Computed values

ZrTi2O [Cmmm]
functional: r2SCAN
⟨ε_2^inter⟩ (λ = 800–2500 nm): 29.3
average C_abs/V of a small sphere in water (λ = 700–1350 nm): 4.21 μm² per μm³
average C_abs/V of a small sphere in water (λ = 400–700 nm): 14.1 μm² per μm³